Within transition-state theory on rev-vdW-DF2//r²SCAN+rVV10, bis(ethylcyclopentadienyl)ruthenium adsorbed on a full inhibitor layer of aniline (bound by aniline + OH* → C6H6N* + H2O; 3.8 per nm²), less one molecule per cell, on Ru(0001) surface covered by disordered RuO2 with 3.8 OH/nm² (Ru native-oxide model) (1.57 nm² cell) (remark: not checked against measurements; its electronic state is in doubt; one patch of a glass that a learned potential made; with estimated vibrations) is found to have a molecular desorption activation energy from the local Arrhenius slope at 250 °C of 1.00 eV, a common logarithm of k_des in s⁻¹ for the molecularly adsorbed species leaving intact at 150 °C of 6.3, a common logarithm of k_des in s⁻¹ for the molecularly adsorbed species leaving intact at 250 °C of 8.6 and a common logarithm of k_des in s⁻¹ for the molecularly adsorbed species leaving intact at 350 °C of 10.1.
Within transition-state theory on optB88-vdW//r²SCAN+rVV10, tetrakis(dimethylamido)hafnium adsorbed on a full inhibitor layer of aniline (bound by aniline → C6H6N* + H*; 1.4 per nm²) on amorphous SiO2 dried to 1.4 free OH per nm², with strained Si atoms exposed (1.45 nm² cell) (remark: not checked against measurements; one patch of a glass that a learned potential made; the slab has a lower form; with estimated vibrations) is found to have a molecular desorption activation energy from the local Arrhenius slope at 250 °C of 1.97 eV, a common logarithm of k_des in s⁻¹ for the molecularly adsorbed species leaving intact at 150 °C of -1.2, a common logarithm of k_des in s⁻¹ for the molecularly adsorbed species leaving intact at 250 °C of 3.3 and a common logarithm of k_des in s⁻¹ for the molecularly adsorbed species leaving intact at 350 °C of 6.4.
Bis(ethylcyclopentadienyl)ruthenium adsorbed on a full inhibitor layer of aniline (bound by aniline → aniline*; 0.9 per nm²) on amorphous Al2O3 with 7.2 F per nm² (1.11 nm² cell) was studied in transition-state theory on optB88-vdW//r²SCAN+rVV10 (remark: not checked against measurements; one patch of a glass that a learned potential made; the slab has a lower form; with estimated vibrations), where its molecular desorption activation energy from the local Arrhenius slope at 250 °C equals 1.01 eV, its common logarithm of k_des in s⁻¹ for the molecularly adsorbed species leaving intact at 150 °C equals 6.2, its common logarithm of k_des in s⁻¹ for the molecularly adsorbed species leaving intact at 250 °C equals 8.5 and its common logarithm of k_des in s⁻¹ for the molecularly adsorbed species leaving intact at 350 °C equals 10.1.
Within transition-state theory on ωB97M-V//r²SCAN+rVV10, tris(methylcyclopentadienyl)yttrium adsorbed on a full inhibitor layer of butanethiol (bound by BuSH + OH* → C4H9S* + H2O; 3.3 per nm²), less one molecule per cell, on a-HfO2 (6.7 OH/nm²) (1.19 nm² cell) (remark: not checked against measurements; one patch of a glass that a learned potential made; with estimated vibrations) is found to have a molecular desorption activation energy from the local Arrhenius slope at 250 °C of 1.64 eV, a common logarithm of k_des in s⁻¹ for the molecularly adsorbed species leaving intact at 150 °C of 0.3, a common logarithm of k_des in s⁻¹ for the molecularly adsorbed species leaving intact at 250 °C of 4.1 and a common logarithm of k_des in s⁻¹ for the molecularly adsorbed species leaving intact at 350 °C of 6.6.
MoOF4 adsorbed on a full inhibitor layer of butanethiol (bound by BuSH → C4H9S* + ½ H2; 6.1 per nm²) on W (110), bare (1.48 nm² cell) was studied in transition-state theory on optB88-vdW//r²SCAN+rVV10 (remark: not checked against measurements; the adsorbed precursor is ionized, so this holds only at about one per cell; with estimated vibrations), where its molecular desorption activation energy from the local Arrhenius slope at 400 °C equals 1.08 eV, its common logarithm of k_des in s⁻¹ for the molecularly adsorbed species leaving intact at 250 °C equals 5.5, its common logarithm of k_des in s⁻¹ for the molecularly adsorbed species leaving intact at 400 °C equals 7.8 and its common logarithm of k_des in s⁻¹ for the molecularly adsorbed species leaving intact at 550 °C equals 9.3.
MoCl5 adsorbed on a full inhibitor layer of (dimethylamino)trimethylsilane (bound by SiMe3(NMe2) → SiC5H14N* + ½ H2; 1.9 per nm²), less one molecule per cell, on Cu (110), bare (1.08 nm² cell) was studied in transition-state theory on r²SCAN+rVV10 (remark: not checked against measurements; the inhibitors move aside, over an unknown barrier; with estimated vibrations), where its molecular desorption activation energy from the local Arrhenius slope at 400 °C equals 5.40 eV, its log10(A_des / s⁻¹) for molecular desorption at 400 °C equals 18.3, its common logarithm of k_des in s⁻¹ for the molecularly adsorbed species leaving intact at 250 °C equals -33.7, its common logarithm of k_des in s⁻¹ for the molecularly adsorbed species leaving intact at 400 °C equals -22.1 and its common logarithm of k_des in s⁻¹ for the molecularly adsorbed species leaving intact at 550 °C equals -14.8.
(cyclopentadienyl)tris(dimethylamido)hafnium adsorbed on (0001) surface of β-Si3N4 bearing 6.0 Si-H bonds and 6.0 NH groups per square nanometer (1.50 nm² cell) was studied in transition-state theory on ωB97M-V//r²SCAN+rVV10 (remark: not checked against measurements), where its molecular desorption activation energy from the local Arrhenius slope at 250 °C equals 0.81 eV, its common logarithm of k_des in s⁻¹ for the molecularly adsorbed species leaving intact at 150 °C equals 9.0, its common logarithm of k_des in s⁻¹ for the molecularly adsorbed species leaving intact at 250 °C equals 10.9, its common logarithm of k_des in s⁻¹ for the molecularly adsorbed species leaving intact at 350 °C equals 12.1 and its common logarithm of k_des in s⁻¹ for the molecularly adsorbed species leaving intact at 450 °C equals 13.0.
Within transition-state theory on optB88-vdW//r²SCAN+rVV10, HfCl4 adsorbed on a full inhibitor layer of butyl(dimethylamino)dimethylsilane (bound by SiMe2(nBu)(NMe2) → SiC8H20N* + ½ H2; 1.9 per nm²), less one molecule per cell, on Ru (0001), bare (1.57 nm² cell) (remark: not checked against measurements; with estimated vibrations) is found to have a molecular desorption activation energy from the local Arrhenius slope at 250 °C of 2.86 eV, a common logarithm of k_des in s⁻¹ for the molecularly adsorbed species leaving intact at 150 °C of -16.5, a common logarithm of k_des in s⁻¹ for the molecularly adsorbed species leaving intact at 250 °C of -10.0 and a common logarithm of k_des in s⁻¹ for the molecularly adsorbed species leaving intact at 350 °C of -5.5.
Trimethylindium adsorbed on a full inhibitor layer of aniline (bound by aniline → C6H6N* + ½ H2; 4.5 per nm²) on clean (100) surface of TiN (1.78 nm² cell) was studied in transition-state theory on optB88-vdW//r²SCAN+rVV10 (remark: not checked against measurements; with estimated vibrations), where its molecular desorption activation energy from the local Arrhenius slope at 250 °C equals 0.50 eV, its common logarithm of k_des in s⁻¹ for the molecularly adsorbed species leaving intact at 150 °C equals 10.3, its common logarithm of k_des in s⁻¹ for the molecularly adsorbed species leaving intact at 250 °C equals 11.5 and its common logarithm of k_des in s⁻¹ for the molecularly adsorbed species leaving intact at 350 °C equals 12.3.
Within transition-state theory on rev-vdW-DF2//r²SCAN+rVV10, HfCl4 adsorbed on a full inhibitor layer of 3-hexyne (bound by hexyne + H* → C6H11*; 2.8 per nm²), less one molecule per cell, on wurtzite CoO(0001) with 5.7 bridging OH per nm² (a model of cobalt's native oxide) (1.40 nm² cell) (remark: not checked against measurements; this method nearly closes the oxide's gap; with estimated vibrations) is found to have a molecular desorption activation energy from the local Arrhenius slope at 250 °C of 2.54 eV, a common logarithm of k_des in s⁻¹ for the molecularly adsorbed species leaving intact at 150 °C of -12.4, a common logarithm of k_des in s⁻¹ for the molecularly adsorbed species leaving intact at 250 °C of -6.6 and a common logarithm of k_des in s⁻¹ for the molecularly adsorbed species leaving intact at 350 °C of -2.6.
MoO2Cl2 adsorbed on a full inhibitor layer of butylphosphonic acid (bound by BuPO3H2 + OH* → PC4H10O3* + H2O; 1.4 per nm²), less one molecule per cell, on OH-terminated a-WO3 (4.1 OH/nm²) as a model for tungsten native oxide (1.46 nm² cell) was studied in transition-state theory on HSE06-D3(BJ)//r²SCAN+rVV10 (remark: not checked against measurements; one patch of a glass that a learned potential made; with estimated vibrations), where its molecular desorption activation energy from the local Arrhenius slope at 400 °C equals 0.91 eV, its common logarithm of k_des in s⁻¹ for the molecularly adsorbed species leaving intact at 250 °C equals 9.1, its common logarithm of k_des in s⁻¹ for the molecularly adsorbed species leaving intact at 400 °C equals 11.1 and its common logarithm of k_des in s⁻¹ for the molecularly adsorbed species leaving intact at 550 °C equals 12.3.
MoO2Cl2 adsorbed on a full inhibitor layer of aniline (bound by aniline + OH* → C6H6N* + H2O; 3.3 per nm²) on hydroxyl-covered hexagonal La2O3(0001) (OH coverage 10.0 nm⁻²) (1.20 nm² cell) was studied in transition-state theory on HSE06-D3(BJ)//r²SCAN+rVV10 (remark: not checked against measurements; the slab has a lower form; the surface has many forms, and lower ones may exist; with estimated vibrations), where its molecular desorption activation energy from the local Arrhenius slope at 400 °C equals 0.75 eV, its common logarithm of k_des in s⁻¹ for the molecularly adsorbed species leaving intact at 250 °C equals 9.2, its common logarithm of k_des in s⁻¹ for the molecularly adsorbed species leaving intact at 400 °C equals 10.8 and its common logarithm of k_des in s⁻¹ for the molecularly adsorbed species leaving intact at 550 °C equals 11.8.
Within transition-state theory on r²SCAN+rVV10, RuO4 adsorbed on clean CoSi2(111) terminated by a Si-Co-Si trilayer (1.10 nm² cell) (remark: not checked against measurements) is found to have a molecular desorption activation energy from the local Arrhenius slope at 250 °C of 5.88 eV, a log10(A_des / s⁻¹) for molecular desorption at 250 °C of 17.8, a common logarithm of k_des in s⁻¹ for the molecularly adsorbed species leaving intact at 150 °C of -52.3, a common logarithm of k_des in s⁻¹ for the molecularly adsorbed species leaving intact at 250 °C of -38.9, a common logarithm of k_des in s⁻¹ for the molecularly adsorbed species leaving intact at 350 °C of -29.8 and a common logarithm of k_des in s⁻¹ for the molecularly adsorbed species leaving intact at 450 °C of -23.3.
Within transition-state theory on r²SCAN+rVV10, MoO2Cl2 adsorbed on a full inhibitor layer of octylphosphonic acid (bound by OctPO3H2 → PC8H18O3* + ½ H2; 5.9 per nm²) on Mo (110), bare (1.54 nm² cell) (remark: not checked against measurements; with estimated vibrations) is found to have a molecular desorption activation energy from the local Arrhenius slope at 400 °C of 0.45 eV, a log10(A_des / s⁻¹) for molecular desorption at 400 °C of 16.4, a common logarithm of k_des in s⁻¹ for the molecularly adsorbed species leaving intact at 250 °C of 12.0 and a common logarithm of k_des in s⁻¹ for the molecularly adsorbed species leaving intact at 400 °C of 13.0.
Within transition-state theory on rev-vdW-DF2//r²SCAN+rVV10, RuO4 adsorbed on Rh (111), bare (0.99 nm² cell) (remark: this method missed its lab check on desorption; a bond of the adsorbed molecule is much longer than in the gas; its electronic state is in doubt; r2SCAN+rVV10's magnetism here may be an artefact) is found to have a molecular desorption activation energy from the local Arrhenius slope at 250 °C of 2.72 eV, a common logarithm of k_des in s⁻¹ for the molecularly adsorbed species leaving intact at 150 °C of -15.3, a common logarithm of k_des in s⁻¹ for the molecularly adsorbed species leaving intact at 250 °C of -9.1, a common logarithm of k_des in s⁻¹ for the molecularly adsorbed species leaving intact at 350 °C of -4.9 and a common logarithm of k_des in s⁻¹ for the molecularly adsorbed species leaving intact at 450 °C of -1.9.